Computed values

Sr2AgAuO4 (C2/m) by r²SCAN → mean electron effective mass 1.31 m_e
Ta3Nb7 (C2/m) by HSE06 → density of states within about 0.2 eV of the Fermi level 1.151 states/eV per atom
Pd5Si2 (C2/c), pressurized to 8 GPa by GGA-PBEsol → volume 13.8 Å³/atom
Hf4InGe (Cmmm) by r²SCAN → volume 20.5 Å³/atom
UAsSe (P4/nmm) by HSE06 → density of states within about 0.2 eV of the Fermi level 0.356 states/eV per atom, spin polarisation near the Fermi level 62.36 %, largest spin moment on one atom 2.501 μB; vs expt.: ordered moment 1.36 μB (for U, neutron diffraction)
BaAuP (P-6m2), uniaxial strain ∥ [0001]: +1% by GGA-PBEsol → volume 25.0 Å³/atom
Sc3CuO (P4/mbm) by LDA → density of states within about 0.2 eV of the Fermi level 0.753 states/eV per atom, shear modulus (Hill average) 69.81 GPa, Young's modulus (Hill average) 176.3 GPa, elastic constant C11 220.5 GPa, elastic constant C12 75.26 GPa, elastic constant C13 74.29 GPa
Pd7PbAs2 (I4/mmm) by GGA-PBEsol → volume 16.4 Å³/atom
W4S6TeSe (Pm) by PET-MAD-S 1.6 (machine-learned potential) (remark: doubtful: it includes the strain energy of another functional's geometry) → formation energy -0.77 eV/atom
CaCoPtSi2 (I-4m2) by GGA-PBEsol → lowest optical phonon at the zone centre (negative if imaginary) 156.7 cm⁻¹
wolframite InTaO4 (P2/c), -3% uniaxial strain along [100] by vdW-DF2 → mean electron effective mass 1.04 m_e
Ta2CrCo (P4/mmm) by OFR2 → density of states within about 0.2 eV of the Fermi level 0.788 states/eV per atom, mean Fermi velocity 3.108 10⁵ m/s